DFT results

Lu7YO12 (space group I212121, #24)
functional: DFT (r2SCAN)
powder d: 0.12 pm/V
largest d with pump and harmonic polarised alike: 0.16 pm/V
Miller ratio: 0.005 pm/V

cubic BP
functional: DFT (r2SCAN)
powder d: 8.70 pm/V
largest d with pump and harmonic polarised alike: 11.9 pm/V
refractive index: 2.957
Miller ratio: 0.019 pm/V
lab value: refractive index 3.34 (at 458 nm, 298 K, Brewster angle)